Computed values

Task: estimate the LAK on r²SCAN geometries result for an O atom (bonded to 2 Ga and 1 Zn; 2.91 Å from the defect) at an O vacancy holding one H (charge +1; as H on metal; the missing O was bonded to 1 Ga and 3 Zn; nearest metals Zn at 2.0 Å, Zn at 2.0 Å, Ga at 2.1 Å, Zn at 2.1 Å and Ga at 3.2 Å) in amorphous Ga-Zn oxide (Ga:Zn = 1:1) (remark: such values missed their lab check; a learned potential made the glass).
Answer: quadrupole coupling C_Q of ¹⁷O 4.73 MHz